Simulation summary

1. CsCl-type YbZn, Al_Zn, 1 in 16: DFT-PBEsol (remark: doubtful) density of states within about 0.4 eV of the Fermi level 4.376 states/eV per atom
2. MgRh4In3 (space group I4/mmm), neutral V_Rh, 32-atom cell: r²SCAN+SOC density of states within about 0.4 eV of the Fermi level 0.291 states/eV per atom
3. Ru3RhAl4 (space group I4/mmm), neutral Al-on-Ru antisite (site 1 of 2), 40-atom cell: DFT-PBEsol density of states within about 0.4 eV of the Fermi level 0.518 states/eV per atom
4. Ag3In7Sn2 (space group P3m1), neutral In_Sn (next to 3 Ag, 3 In and 6 Sn), 36-atom cell: DFT-HSE06 density of states within about 0.4 eV of the Fermi level 0.345 states/eV per atom